compound; symmetry; method; result
SrZn₂P₂; P3̄m1; r2SCAN; "theoretical density 4.55 g/cm³; formation energy with respect to competing phases -98 meV per atom; atomization energy per atom 3.14 eV per atom"
MnCr2Se4; C2/m; r2SCAN; "theoretical density 5.38 g/cm³; formation energy with respect to competing phases 37 meV per atom; atomization energy per atom 3.77 eV per atom"
BaC4O4; I-4m2; r2SCAN; "theoretical density 2.90 g/cm³; formation energy with respect to competing phases 416 meV per atom; atomization energy per atom 6.05 eV per atom"
Nd₂TiO₂Se₃; C222₁; r2SCAN; "theoretical density 5.90 g/cm³; formation energy with respect to competing phases 33 meV per atom"
Rb₂Ag₃P₂; P3m1; r2SCAN; "theoretical density 4.51 g/cm³; atomization energy per atom 2.67 eV per atom"
KNbO₂F₂; P2₁/m; r2SCAN+rVV10; "theoretical density 3.48 g/cm³; formation energy with respect to competing phases 43 meV per atom; atomization energy per atom 5.64 eV per atom"
LaPd₂Ga₂; P4/nmm; r2SCAN; "theoretical density 8.32 g/cm³; formation energy with respect to competing phases -13 meV per atom; atomization energy per atom 4.43 eV per atom; N(EF) 0.65 per eV per atom"
Th₂GeON; I4̄m2; r2SCAN; "theoretical density 9.19 g/cm³; formation energy with respect to competing phases 53 meV per atom; atomization energy per atom 6.86 eV per atom; N(EF) 0.20 per eV per atom"
Li₃CoAl₂; P3̄m1; PBE; "theoretical density 2.68 g/cm³; formation energy with respect to competing phases 74 meV per atom; atomization energy per atom 2.99 eV per atom; N(EF) 0.56 per eV per atom"
Hf₂Cu₂In; P4/mbm; r2SCAN; "theoretical density 11.39 g/cm³; formation energy with respect to competing phases 12 meV per atom; atomization energy per atom 4.85 eV per atom; N(EF) 0.52 per eV per atom"
LiLuTl2; Fm-3m; r2SCAN; "theoretical density 10.51 g/cm³; formation energy with respect to competing phases 8 meV per atom; atomization energy per atom 2.84 eV per atom; N(EF) 0.24 per eV per atom"
Mg₅Ga₃; P6₃/mcm; r2SCAN; "theoretical density 3.44 g/cm³; formation energy with respect to competing phases 30 meV per atom; atomization energy per atom 2.26 eV per atom; N(EF) 0.42 per eV per atom"